Simulation summary

formula, symmetry, system, theory, remark, result
W3Mo3Cr2N8, P3m1, -, DFT-r2SCAN, -, density of states within about 0.4 eV of the Fermi energy 0.493 states/eV per atom; shear modulus (VRH average) 232.1 GPa; isotropic Young's modulus in the Voigt–Reuss–Hill (VRH) scheme 576.6 GPa; elastic modulus C11 661.9 GPa; elastic modulus C12 213.9 GPa; elastic modulus C13 206.9 GPa
Mg14InSn, "P4/mmm, No. 123", "neutral Mg_i, simulation box of 32 atoms", HSEsol, -, density of states within about 0.4 eV of the Fermi energy 0.351 states/eV per atom
Ti5Rh4Pd, "P4/mmm, No. 123", "Sc_Ti (site 1 of 3), 1-in-20 replacement", DFT-PBEsol, -, density of states within about 0.4 eV of the Fermi energy 1.127 states/eV per atom
TaWS3Te, P1, "neutral W-on-S antisite (site 5 of 6), 24-atom cell", MVS, -, density of states within about 0.4 eV of the Fermi energy 0.284 states/eV per atom
LaZn4, "Cmcm, No. 63", "neutral V_Zn (site 3 of 3), simulation box of 30 atoms", r2SCAN+SOC, -, density of states within about 0.4 eV of the Fermi energy 0.593 states/eV per atom
Hf3Rh2In3, "P-62m, No. 189", -, vdW-DF-cx, -, density of states within about 0.4 eV of the Fermi energy 0.485 states/eV per atom
Nb2Rh3Ni3, "Pmmm, No. 47", "neutral Rh_Ni (next to 4 Nb, 4 Ni and 4 Rh), simulation box of 32 atoms", DFT-PBEsol, -, density of states within about 0.4 eV of the Fermi energy 0.638 states/eV per atom
V7Ni, "Im-3m, No. 229", "Cu_Ni, 1-in-4 replacement", vdW-DF, -, density of states within about 0.4 eV of the Fermi energy 1.384 states/eV per atom
In7As5Sb2, "Immm, No. 71", -, r2SCAN+SOC, -, density of states within about 0.4 eV of the Fermi energy 0.485 states/eV per atom
CaPdNi3B, "P6/mmm, No. 191", -, vdW-DF3-opt2, -, density of states within about 0.4 eV of the Fermi energy 0.569 states/eV per atom
Fe2Co4Si3Ge, Pmm2, -, OFR2, -, density of states within about 0.4 eV of the Fermi energy 0.714 states/eV per atom; spin polarisation in the vicinity of the Fermi level -22.68 %; maximum atom-resolved spin moment 2.137 μB
Y3GaSi3, "Imm2, No. 44", -, v2-sregTM, -, density of states within about 0.4 eV of the Fermi energy 0.447 states/eV per atom
Y5Ge3, "P6_3/mcm, No. 193", "Bi_Y (8-fold site), 1-in-20 replacement", DFT-r2SCAN, -, density of states within about 0.4 eV of the Fermi energy 0.553 states/eV per atom
Hf3NbV8, "Cm, No. 8", "neutral v_V (site 2 of 4), simulation box of 36 atoms", BEEF-vdW, -, density of states within about 0.4 eV of the Fermi energy 1.508 states/eV per atom
CaLa2Cu2Al7, "C2/m, No. 12", "neutral Cu_La, simulation box of 36 atoms", AM05, -, density of states within about 0.4 eV of the Fermi energy 0.423 states/eV per atom
Sc4BiSe2, "P2_1/m, No. 11", "neutral V_Sc (8-fold site), simulation box of 28 atoms", DFT-r2SCAN, -, density of states within about 0.4 eV of the Fermi energy 0.672 states/eV per atom
B19 TiPd, "Pmma, No. 51", "Au_Pd, 1-in-16 replacement", DFT-HSE06, "doubtful: the cells may differ in a second way, such as a distortion that only some of them made, so their differences needn't come from the stated change", density of states within about 0.4 eV of the Fermi energy 0.662 states/eV per atom
CsHg, "P-1, No. 2", "Zn_Hg (9-fold site), 1-in-16 replacement", HISS, -, density of states within about 0.4 eV of the Fermi energy 0.612 states/eV per atom
ZrWMo2S8, P3m1, -, DFT-HSE06, -, density of states within about 0.4 eV of the Fermi energy 0.106 states/eV per atom
Ta2PdS6, "C2/m, No. 12", "Te_S (site 2 of 3), 1-in-18 replacement", DFT-r2SCAN, -, density of states within about 0.4 eV of the Fermi energy 0.103 states/eV per atom
Sc8Te3Se5, "Imm2, No. 44", -, AM05, -, density of states within about 0.4 eV of the Fermi energy 0.610 states/eV per atom
La2CuZnSi2, P-6m2, "neutral Si-on-Cu antisite, 24-atom cell", optB88-vdW, -, density of states within about 0.4 eV of the Fermi energy 0.576 states/eV per atom
YScNb3C4, "Cm, No. 8", -, DFT-PBEsol, -, density of states within about 0.4 eV of the Fermi energy 0.349 states/eV per atom; mixing enthalpy with respect to C2/m Sc2Nb3C4 and C2/m Y2Nb3C4 10.90 meV/atom
ZrNbCN, "P4mm, No. 99", "Hf_Nb (next to 1 C and 5 N), dopant: Hf, 12.5%", HISS, -, density of states within about 0.4 eV of the Fermi energy 0.269 states/eV per atom